## CsIO3 (R3m), -2.4% (0001) biaxial strain, out-of-plane dimension fixed
mBJ results
harmonic mean of the directional hole effective masses: 0.922 m_0

## PPbF7 (P-1)
HISS results
theoretical energy band gap: 7.89 eV